DFT results

Compound & Space group & Method & Result \\
\hline
NiPdB & Fdd2 & DFT-r2SCAN & 3d orbital population per Ni atom (occupied states) 8.8; occupied Ni 3d band centre relative to EF -2.49 eV; 4d orbital population per Pd atom (occupied states) 9.2; occupied Pd 4d band centre relative to EF -3.62 eV; 2p orbital population per B atom (occupied states) 2.5; occupied B 2p band centre relative to EF -4.62 eV \\
Ca₂Au₄Al₃ & Cmce & DFT-r2SCAN & formation energy per atom -0.7 eV per atom \\
ordered LaBiTe₀.₅Se₀.₅ & P4mm & r²SCAN+rVV10 & R(450 nm) 36 %; R(550 nm) 34 %; R(633 nm) 28 %; R(650 nm) 29 % \\
La2Au2In3 & C2/m & DFT-r2SCAN & distance between the nearest gold and indium atoms 2.84 Å; minimum In–In interatomic distance 2.95 Å; distance between the nearest lanthanum and gold atoms 3.20 Å \\